DFT results

| compound | space group | method | absorptive part ε_2 of the interband dielectric function averaged from 800 to 2500 nm |
|---|---|---|---|
| Nb2Rh3Pt | Cmmm, no. 65 | DFT-r2SCAN | 45 |
| La6Ge2SbSe3 | C2/m, no. 12 | r2SCAN+rVV10 | 6.0 |
| BiSc6Te5 | C2/m, no. 12 | r2SCAN+rVV10 | 5.9 |
| ScCu4Zn2Al | R-3m, no. 166 | DFT-r2SCAN | 36 |
| BaInGa2 | Pnma | DFT-r2SCAN | 27 |
| Ba4CaInAl5 | P-6m2 | DFT-r2SCAN | 29 |
| CaAu2Si | Cmcm | DFT-r2SCAN | 31 |
| Tm3Rh3Ga8 | Immm, no. 71 | DFT-r2SCAN | 35 |
| DyRuB2 | Pnma, no. 62 | DFT-r2SCAN | 23 |
| SbSe2 | Cmcm, no. 63 | r2SCAN+rVV10 | 32 |
| WNi3 | Pmmn, no. 59 | DFT-r2SCAN | 32 |
| Y3IrC4 | Immm, no. 71 | DFT-r2SCAN | 10 |
| Ba2Pt6GaAs | R-3m, no. 166 | DFT-r2SCAN | 28 |
| Sc5Ni4Ge6 | Immm, no. 71 | DFT-r2SCAN | 26 |
| ordered NiGa0.25Al0.75 | P4/mmm, no. 123 | DFT-r2SCAN | 3.2 |
| holmium nickel borocarbide (HoNi2B2C) | I4/mmm, no. 139 | DFT-r2SCAN | 19 |
| HfCoIn5 | P4/mmm, no. 123 | DFT-r2SCAN | 27 |
| CaCuAlSi2 | I-4m2 | DFT-r2SCAN | 13 |
| La2Rh2Au3 | C2/m, no. 12 | DFT-r2SCAN | 28 |
| La3Mg | Pm-3m | DFT-r2SCAN | 42 |
| Pd8Ag2Bi | C2/m, no. 12 | DFT-r2SCAN | 50 |
| CrMn2Fe | P4/mmm | DFT-r2SCAN | 27 |
| PrAlSi2 | P-3m1, no. 164 | DFT-r2SCAN | 21 |
| Zr3Rh2Ga4 | P-6, no. 174 | DFT-r2SCAN | 35 |
| Pd6AgAu2 | C2/m, no. 12 | DFT-r2SCAN | 43 |
| Hf5Ru4Au | P4/mmm, no. 123 | DFT-r2SCAN | 33 |
| Ba2MgReN4 | P21/m, no. 11 | DFT-r2SCAN | 4.2 |
| Zr6C2N | P42/mnm, no. 136 | DFT-r2SCAN | 21 |
| BaYCuSi3 | Fmmm, no. 69 | DFT-r2SCAN | 14 |
| CaLa2ScSe4 | P2/m, no. 10 | r2SCAN+rVV10 | 6.3 |
| YNiRu2C | P4/mmm, no. 123 | DFT-r2SCAN | 23 |
| LaYInSn | Amm2, no. 38 | DFT-r2SCAN | 16 |